Computed values

With rev-vdW-DF2, we obtain for a layer of atomic O on the (111) facet of Rh (oxygen coverage 14.2 nm⁻²) (remark: this method missed its lab check on pure metals) a per-O average adsorption energy relative to gaseous H2O minus gaseous H2, negative if exothermic of 0.87 eV.